DFT results

Calculations on the 24 Zn atoms in a-InGaZnO4 model prepared by cooling at 3 K/ps (melt-quench model no. 5, without defects) with HSE06 on r2SCAN geometries (remark: such values missed their lab check; a learned potential made the glass) yield a mean absolute C_Q(⁶⁷Zn) (all sites) of 22.5 MHz, a mean absolute ⁶⁷Zn C_Q of the 15 ZnO4 sites of 23.7 MHz and a mean absolute ⁶⁷Zn C_Q of the 9 ZnO5 sites of 20.6 MHz.